TiW4 (R-3m)
functional: HSE
computed bandgap energy: 0.00 eV

Sr2MgP2 (Cmc2_1)
functional: GGA-PBEsol
formation energy from the elements: -1.06 eV atom⁻¹

ZrPtSn (F-43m), -3% uniaxial strain along [001]
functional: GGA-PBEsol
remark: without LO-TO splitting
highest Γ-point phonon frequency: 211 cm^-1

Co3Si (P6_3/mmc), (10-10) biaxial strain, ε = +3%
functional: HSE
computed bandgap energy: 0.00 eV
experimental value: unstrained Co3Si (phase not stated): band gap = 0 eV (metallic, no gap)